Calculated properties

Crystal; Space group; Functional; Average volume per atom [Å³/atom]
RhSbSe4; #12; HSE06+D3; 24